According to r2SCAN+rVV10 shifted to the HSE06 gap, Ir(SO4)2 (C2/m) has an index of refraction along b at a wavelength of 589 nm of 1.74, a refractive index n at 589 nm for polarisation normal to (100) of 2.20 and an index of refraction for c-polarized light (589 nm) of 2.76.
At the r2SCAN+rVV10 shifted to the HSE06 gap level, triclinic bismuth(III) azide (P1̄) shows a principal refractive index at 589 nm (30° from a) of 2.16, a n at 589 nm along the indicatrix axis 50° from the crystallographic c axis of 2.49 and a real part of the refractive index at 589 nm with the electric field 27° off the b axis of 2.61.
At the r2SCAN+rVV10 shifted to the HSE06 gap level, orthorhombic NbRhS₄ (Pmn2₁) shows a refractive index along the a axis at 589 nm of 3.70, an index of refraction along b at a wavelength of 589 nm of 4.38 and an index of refraction for c-polarized light (589 nm) of 3.29.
According to r2SCAN+rVV10 shifted to the HSE06 gap, C17H14BrFO2S (P-1) has a principal refractive index at 589 nm (30° from a) of 1.75, a n at 589 nm along the indicatrix axis 32° from the crystallographic c axis of 1.90 and a real part of the refractive index at 589 nm with the electric field 10° off the b axis of 1.98.
According to r2SCAN+rVV10 shifted to the HSE06 gap, Ba3Sn2O7 (Cmmm) has a refractive index along the a axis at 589 nm of 2.01, an index of refraction along b at a wavelength of 589 nm of 2.02 and an index of refraction for c-polarized light (589 nm) of 2.02.
According to r2SCAN+U shifted to the HSE06 gap, TlFeF3 (Cmmm) has a refractive index along the a axis at 589 nm of 1.87, an index of refraction along b at a wavelength of 589 nm of 1.86 and an index of refraction for c-polarized light (589 nm) of 1.85.
At the r2SCAN+rVV10 shifted to the HSE06 gap level, monoclinic KFe₄HC₁₃O₁₃ (Cc) shows an index of refraction for c-polarized light (589 nm) of 2.05, an index of refraction along b at a wavelength of 589 nm of 2.11 and a refractive index along the a axis at 589 nm of 2.27.
According to r2SCAN+rVV10 shifted to the HSE06 gap, monoclinic BaKS₄Ta (P2₁/m) has an index of refraction at 589 nm for light polarized perpendicular to the ab-plane of 2.21, an index of refraction along b at a wavelength of 589 nm of 2.26 and a refractive index along the a axis at 589 nm of 2.29.
According to r2SCAN+U shifted to the HSE06 gap, monoclinic AlCa₂MoO₆ (P2₁/c) has a n at 589 nm along the indicatrix axis 45° from the crystallographic c axis of 1.99, a principal refractive index at 589 nm (11° from a) of 2.07 and an index of refraction along b at a wavelength of 589 nm of 2.09.
At the r2SCAN+rVV10 shifted to the HSE06 gap level, monoclinic C₇H₃ClN₄ (P2₁/c) shows an index of refraction along b at a wavelength of 589 nm of 1.81, a principal refractive index at 589 nm (3° from a) of 1.91 and a refractive index (589 nm, nearly ⊥ ab plane) of 2.54.
At the r2SCAN+rVV10 shifted to the HSE06 gap level, Tl2CuNpCl8 (P2/m) shows a n at 589 nm along the indicatrix axis 39° from the crystallographic c axis of 2.11, an index of refraction along b at a wavelength of 589 nm of 2.19 and a principal refractive index at 589 nm (41° from a) of 2.41.
According to r2SCAN shifted to the HSE06 gap, hexagonal CCdFO₃Rb (P6̄m2) has a refractive index at 589 nm (E ⊥ c) of 1.69 and an index of refraction for c-polarized light (589 nm) of 1.56.